| Formula | Symmetry | Case | Functional | Remark | Result |
|---|---|---|---|---|---|
| amorphous Ga2O3 | - | reaction Ga-O + HF → Ga-F + H-O of one molecule with one Ga-O bond, at one 1.79 Å bond picked for a low transition state, with the attacked Ga bonded to 4 O, and the leaving O to 2 Ga at an angle of 103° to the bond | r2SCAN on r2SCAN+rVV10 geometries | not checked against measurements; a learned potential made the glass; the search is unsure in glasses with a metal | energy of the pre-reaction complex relative to the gas-phase molecule and the bare glass -0.64 eV |
| amorphous Al2O3 on amorphous InGaZnO4 | - | Ga atom (bonded to 5 O at 1.85 to 2.03 Å; 3.6 Å from the defect's centre; 2.3 Å into the amorphous InGaZnO4 from the interface) at Sn on Ga's site with added H (charge +2; 1.1 Å into the amorphous InGaZnO4 from the interface) in a stack | HSE06 ΔSCF | atoms' shifts narrowly missed their lab check; one small model of the interface; includes a wider rearrangement of the stack | Ga 2p chemical shift relative to the same atom in the absence of the defect 0.60 eV |
| GaAlSb2 | P-4m2 | substitutional C impurity at the Sb site, ordered alloy | DD-RSH-CAM + a hydrogenic model with r2SCAN's band mass | spin-orbit coupling matters here, and is left out; this method missed its lab check | (0/-) level relative to the valence band maximum 0.02 eV; (0/-) level's depth below the conduction band minimum 1.14 eV |
| formation of CH3CCHCCH* and H* from adsorbed CH3CCHCCH2 on (010)-oriented ScSi with Sc/Si surface termination (Miller indices for c < a < b) | - | - | rev-vdW-DF2 | - | r(C···H) of the scissile bond in the transition structure 1.88 Å; magnitude of the imaginary frequency at the transition state in the rigid-slab approximation 770 cm-1; net atomic Bader charges summed over the adsorbate in the transition state -2.48 e; ΔZPE‡ (forward) -0.14 eV |
| (CH3)3CNH2* decomposition to CH3C(CH2)(CH3)NH2* + H* over Rh(111) in the presence of coadsorbed ethylcyclopentadienyl (EtCp) at 1.9 nm⁻² | - | surface cell area 1.57 nm² | r2SCAN+rVV10//rev-vdW-DF2 | the same calculation in rev-vdW-DF2 missed its lab check on clean surfaces' barriers; the slab's lower magnetic state isn't used; the clean surface's cell may differ in width | transition-state destabilization relative to the clean surface, both energies referenced to the gas (positive = less stable) 0.52 eV |
| gallium dangling bond back-bonded to three nitrogen atoms near the interface of Al2SiO5 with the (0001) surface of GaN | - | 0.9 Å into the GaN from interface 1, the Ga face, (0001), of GaN against Al2SiO5, total charge 0, reaction: among the atoms of Ga• + H2, a step that breaks H-H and forms Ga-H | HISS | one path at one site in one model; a more direct path may be much lower; not checked against measurements | transition-state energy relative to the isolated neutral dangling bond and gas-phase H2 1.65 eV |
| a-GaZnO (Ga:Zn = 1:5) | - | Zn atom (bonded to 4 O; 3.99 Å from the defect) at an O vacancy (charge +2; the missing O was bonded to 1 Ga and 2 Zn; nearest metals Zn at 1.8 Å, Zn at 1.8 Å, Ga at 2.9 Å, Zn at 3.1 Å and Zn at 3.5 Å) | r²SCAN | not checked against measurements; a learned potential made the glass; without the cell's charged background, about 0.2 eV higher per unit of positive charge; with the core hole its sign may differ | initial-state Zn 1s core-level binding energy shift relative to the Zn average in the defect-free film -0.04 eV; initial-state Zn 1s core-level binding energy shift relative to the same atom in the defect-free structure 0.27 eV |
| amorphous indium gallium zinc oxide with an atomic ratio of In:Ga:Zn = 4:1:1 | - | In atom (bonded to 5 O; to 6 O without the defect; 2.56 Å from the defect) at an O vacancy (charge +2; the missing O was bonded to 4 In; nearest metals In at 2.0 Å, In at 2.3 Å, In at 2.5 Å, In at 2.6 Å and In at 3.1 Å) | HSE06 on r2SCAN geometries | such values missed their lab check, which had only other elements; a learned potential made the glass; includes a lasting rearrangement of the glass | quadrupole coupling constant C_Q of ¹¹⁵In 289 MHz |
| MgO | Fm-3m | N on O's site next to Na on Mg's site, charge 0, spin 1, about C2v symmetry | PBEsol on HSE06 geometries | such values missed their lab check; not corrected for spin contamination; values under 150 MHz may be the supercell's | electron spin dipole-dipole part of the fine-structure parameter D 29207 MHz; magnitude of the transverse zero-field splitting from dipolar spin-spin coupling alone 92 MHz |
| 4H-SiC (P63mc) with V on 6.25% of the Si sites (3.0×10²¹ cm⁻³) | - | periodic array of neutral dopants, site beside 4 C (quasi-cubic), at the undoped r2SCAN lattice, no spin-orbit coupling | HSE06 on r2SCAN geometries | not checked against measurements | computed Ē(lowest majority-spin V d gap level) − E_VBM 1.51 eV; computed bottom of the lowest majority-spin V d level in the gap (above the valence band edge) 1.45 eV; computed maximum energy of the lowest majority-spin V d band in the gap relative to the valence band maximum 1.63 eV; lowest majority-spin V-d gap level occupancy 90 %; share on V of the lowest majority-spin V d level in the gap 82 % |
| amorphous Ga-Zn oxide (Ga:Zn = 2:1) | - | O atom (bonded to 2 Ga and 1 Zn; 2.48 Å from the defect) at interstitial H (charge +1; as a hydroxyl; nearest metals Ga at 2.4 Å, Ga at 2.4 Å, Ga at 2.6 Å, Ga at 2.9 Å and Ga at 2.9 Å) | r²SCAN | such values missed their lab check; a learned potential made the glass; includes a lasting rearrangement of the glass | C_Q (e²qQ/h) of ¹⁷O 6.03 MHz; electric field gradient asymmetry parameter 0.55 |
| α-cristobalite SiO2(101) with 4.9 single silanols per nm² | - | reaction In-O-H* + GaMe3 → In-O-GaMe2* + CH4 (next cycle's ligand exchange; following O-H* + InMe3 → O-InMe2* + CH4 and then O-InMe2* + H2O → O-InMe(OH)* + CH4 and then O-InMe(OH)* + H2O → O-In(OH)2* + CH4; the grafted In is bonded to one O and one OH of the surface), 1.63 nm² cell | HSE06-D3(BJ)//r2SCAN+rVV10 with a ωB97M-V cluster correction | r2SCAN+rVV10 missed its lab check on barriers; a barrierless path may exist; a higher saddle may lie on the way; the saddle covers only a later part of the step; the starting surface has a lower form | barrier height relative to the starting point of the path 1.78 eV; barrier height measured from the separated reactants -0.26 eV |
| SnF4(001) | - | reaction Sn(THF)* + THF(g) → Sn(THF)2* at a top Sn atom (originally bonded to 6 F), 1.65 nm² surface cell | ωB97M-V//r2SCAN+rVV10 | not checked against measurements; a state may be metastable | energy change on ligand uptake -0.48 eV |
| amorphous indium gallium zinc oxide with an atomic ratio of In:Ga:Zn = 2:3:1 | - | O atom (neighbours Ga at 1.79 Å (which has 4 O), In at 2.08 Å (5 O), In at 2.11 Å (6 O)), quenched sample no. 8, free of defects, convolved with a 1 eV broadening function, energies calibrated on the observed peak of ZnO | LAK with a full core hole on r2SCAN geometries | such values missed their lab check; a learned potential made the glass | E_onset (O K-edge, σ = 0.25 Mb) 532.00 eV; O K-edge XAS intensity-weighted average energy (IWAE, 528–548 eV) 538.43 eV; X-ray absorption peak energy Ep (O K edge, 1st of 3 peaks) 534.1 eV; O K-edge photoabsorption peak location (no. 2 of 3) 537.6 eV; E_peak (O K-edge absorption, peak 3 of 3) 541.6 eV |
| InP (110) surface, otherwise clean | - | reaction H* + H* → H2(g) (recombinative desorption) at two top atoms that face each other across a trough (In-H and P-H), 1.47 nm² surface cell | r2SCAN+rVV10 | - | transition-state interatomic distance of the H–H bond made in the reaction 1.19 Å; TS bond length of the In–H bond that is cleaved 1.96 Å; TS bond length of the P–H bond that is cleaved 1.64 Å; lower bound on ν_imag at the transition state 1117 cm-1 |
| Zn2SnO4 (P4122) with Mo on 3.12% of the Zn sites (7.7×10²⁰ cm⁻³) | - | periodic array of neutral dopants, site beside 6 O, at the undoped r2SCAN lattice, no spin-orbit coupling | LAK on r2SCAN geometries | not checked against measurements | computed centre of gravity of the majority-spin impurity band in the band gap above the top of the valence band 1.61 eV; computed minimum energy E_min of the impurity-derived majority-spin gap states (vs. VBM) 1.43 eV; computed upper limit of the majority-spin band of impurity gap states above the valence-band maximum (VBM) 1.75 eV; occupancy of the majority-spin in-gap impurity band 100 %; weight of the majority-spin in-gap impurity states on the Mo site 78 %; in-gap IB weight on the NN atoms of Mo (majority spin, ↑) 13 % |
| amorphous In-Ga-Zn oxide (In:Ga:Zn = 1:1:4) | - | O atom (bonded to 1 Ga and 2 Zn; 2.95 Å from the defect) at an O vacancy holding one H (charge +1; as H on metal; the missing O was bonded to 2 Ga and 2 Zn; nearest metals Ga at 1.8 Å, Ga at 1.9 Å, Zn at 2.5 Å, Zn at 2.7 Å and Zn at 3.3 Å) | r²SCAN | such values missed their lab check; a learned potential made the glass; includes a lasting rearrangement of the glass; the sign means little, as η is near 1 | C_Q (e²qQ/h) of ¹⁷O 3.98 MHz; electric field gradient asymmetry parameter 0.99 |
| pristine RuAl(110) | - | ordered monolayer of the carboxylic acid C12H25NO2 (R-COOH → RCOO* + ½ H2, R = 11-aminoundecyl), areal density 5.32 nm⁻², 2-molecule supercell | rev-vdW-DF2 | not checked against measurements; r2SCAN+rVV10's magnetism here may be an artefact | ΔE_rxn per molecule (vs uncoated surface + gas, negative if favourable) -2.36 eV; reaction energy per unit area relative to the uncoated surface and gas-phase molecules (negative = favorable) -12.5 eV/nm²; work function Φ of the uncoated substrate 4.94 eV |
| free-standing θ-Al2O3(100) slab (C2/m) with 6 cation layers | - | 1 substitutions of 2 N for 3 O on each face per 33 Å² cell, 2×1 supercell, hkl referred to 11.8 × 2.9 × 5.6 Å | r2SCAN on r2SCAN+rVV10 geometries | not checked against measurements | surface energy γ (mean of both faces, relative to the crystal and free NH3 and H2O at 0 K) 4.49 J m⁻²; energy with respect to corundum-structured α (R-3c) bulk and isolated gas-phase NH3 and H2O at 0 K 814.8 meV per cation; bulk polymorph energy of the parent structure relative to α (corundum, R-3c) 54.6 meV per cation; reaction energy per 3 O replaced by 2 N in the bare film, consuming NH3 and releasing H2O (negative if favorable) 7.503 eV; magnitude of the vacuum-level step across the film 0.00 eV |
| the gas-phase reaction Ru(C2H5)Cp(CO)2 + SiH(OSiH3)3 → RuH(C2H5)(CO)2 + Si(OSiH3)3(cyclo[CHCHCHCHCH]) | - | second reactant: a molecular model of a hydride; surface modeled: silica | ωB97M-V//ωB97X-D3(BJ) (ωB97X-V for some structures) | not checked against measurements | enthalpy of reaction at 298 K 153.4 kJ/mol; ΔGr at 1 bar and 100 °C 147.9 kJ/mol; ΔGr at 1 bar and 200 °C 146.0 kJ/mol; ΔGr at 1 bar and 300 °C 144.0 kJ/mol; ΔGr at 1 bar and 400 °C 141.9 kJ/mol |
| (110) facet of α-PdCl2 | - | reaction PdI* + Cl* + HI(g) → PdI2* + HCl(g) at a top Pd atom (originally bonded to 4 Cl), 1.55 nm² surface cell | rev-vdW-DF2//r2SCAN+rVV10 | not checked against measurements | energy change on ligand uptake -0.69 eV |
| transition state for diffusion of C into the Ni-terminated δ-Ni2Si(100) surface | - | lattice parameters b < a < c, 1.9 C atoms per nm², connecting the favoured on-surface site and the favoured site in the top 2.15 Å | rev-vdW-DF2 | the highest saddle may be that of a move along the surface | vertical position of C above the clean surface's outermost atoms 0.28 Å; shortest C–Ni distance 1.88 Å; shortest C–Si distance 1.91 Å; Bader charge of the carbon atom -1.04 e |
| Co at the Σ3 (112)[1-10] symmetric tilt grain boundary in fcc Cu | - | substituting for Cu, 3.19 solute atoms per nm² | LDA + Landauer transport | the same calculation in r2SCAN missed its lab check on pure metals' clean boundaries; the solute hardly binds there; the solute's site lies off the boundary plane; the functionals differ widely on the added resistance; what a magnetic solute adds depends strongly on the functional; may not be converged | increase in resistance-area product over the clean boundary 0.252 fΩ m²; RA 0.354 fΩ m²; average electron reflection coefficient 28.5 %; Landauer conductance per unit area 0.8069 ×10¹⁵ S/m² |
| amorphous indium gallium zinc oxide with an atomic ratio of In:Ga:Zn = 1:4:1 | - | H atom (of a hydroxyl; nearest O at 0.963 and 2.13 Å; its O has Ga at 2.03 Å (which has 5 O), In at 2.22 Å (6 O), In at 2.23 Å (5 O)) at interstitial H (charge +1; as a hydroxyl; nearest metals Zn at 2.4 Å, Ga at 2.5 Å, Ga at 2.5 Å, In at 2.7 Å and In at 2.8 Å) | r²SCAN | such values missed their lab check, which had only other elements; a learned potential made the glass | ²H QCC (C_Q) 0.303 MHz; electric field gradient asymmetry parameter 0.03 |
| gas-phase protolysis MoO2(acac)2 + CH3OH → MoO2(CH3O)(acac) + Hacac | - | Hacac: acetylacetone (enol), acac: acetylacetonate | transition-state theory with Eckart tunneling on PBE0-D3(BJ)//ωB97X-D3(BJ) | the same calculation in ωB97M-V missed its lab check on rates; overstated, as the saddle lies below the reactants | decadic logarithm of the reaction rate constant in cm³ per molecule per second at 100 °C in the high-pressure limit -12.9; decadic logarithm of the reaction rate constant in cm³ per molecule per second at 200 °C in the high-pressure limit -13.3; decadic logarithm of the reaction rate constant in cm³ per molecule per second at 300 °C in the high-pressure limit -13.6; decadic logarithm of the reaction rate constant in cm³ per molecule per second at 400 °C in the high-pressure limit -13.7 |
| RhSi | Pnma | randomly placed interstitial O atoms, 12.0 per 100 lattice sites | GGA-PBEsol | a cell changed shape, which a film might not allow | calculated density 7.59 g/cm³; relative volume difference from the pristine crystal with the same number of sites (uncertain by 0.5 percentage points or more) 9.2 % |
| yttrium and tungsten co-doped Hf0.5Zr0.5O2, antipolar orthorhombic phase (Pbca), at 6.25% and 3.12% of cation sites, respectively | - | 0 GPa, Zr15Hf14Y2WO64 quasirandom supercell, single configuration | r²SCAN | not checked against measurements | min(apc, bpc, cpc) 5.040 Å; intermediate-length cell edge in the pseudocubic setting 5.095 Å; pseudocubic long-axis length 5.257 Å |
| glassy InGaZnO4 | - | O atom (bonded to 1 In, 1 Ga and 1 Zn; 2.78 Å from the defect) at an O vacancy with one H 3.4 Å away (charge -1; as H on metal; the missing O was bonded to 3 In and 1 Ga; the metals nearest to the vacant site are Ga at 1.5 Å, Zn at 1.9 Å, Ga at 2.2 Å, Zn at 3.2 Å and Ga at 3.3 Å) | r²SCAN | such values missed their lab check; a learned potential made the glass; metals trap two of the electrons, and in HSE06 such forms are almost never as stable as charge +1 | C_Q (e²qQ/h) of ¹⁷O 5.24 MHz; electric field gradient asymmetry parameter 0.28 |
| Ta(NMe2)5 adsorbed on bare β-Si3N4(0001) | - | non-dissociative adsorption, θ = 0.67 nm⁻² | r2SCAN+rVV10 | the surface is metastable, as it has a lower form; at best metastable, as a reacted form is lower in r2SCAN+rVV10 | shortest interfacial Ta-N bond, adsorbate Ta to substrate N 2.19 Å; shortest interfacial N-Si bond, adsorbate N to substrate Si 1.85 Å; largest adsorption-induced change in Ta-N bond length 0.334 Å; largest adsorption-induced change in C-H bond length 0.073 Å; largest adsorption-induced change in C-N bond length 0.050 Å |
| reaction Mo((CH3)3CN)2(N(CH3)2)2* → Mo((CH3)3CN)(N(CH3)2)2* + (CH3)3CN* on Si-terminated tetragonal MoSi2(112) precovered with 19.4 Mo per nm² | - | surface cell area 1.65 nm² | rev-vdW-DF2 | this method missed its lab check on clean surfaces' barriers; the clean surface was searched harder than the layer; only an estimate, as no saddle converged; the clean surface's value is doubtful | transition-state destabilization relative to the clean surface, both energies referenced to the gas (positive = less stable) -4.41 eV |
| Hf(cyclo[CCHCHCHCH])CpCl adsorbed on Hf/N-terminated HfN(100) | - | - | r2SCAN+rVV10//rev-vdW-DF2 | the same calculation in rev-vdW-DF2 missed its lab check | E_f (vs. Hf(s), CH4(g), HCl(g), H2(g)) 6.60 eV |
| uncovered (110) surface of TiO2 with the rutile structure | - | ordered monolayer of the sulfonic acid C4H10O3S (R-SO3H → RSO3* + H*, R = butyl, H* on a surface anion), areal density 3.49 nm⁻², 2-molecule supercell | rev-vdW-DF2 | this kind of calculation missed its lab check; sensitive to the slab's thickness; such changes were mostly too negative | change in work function after coating, taken as the vacuum-level step with band bending neglected -0.61 eV |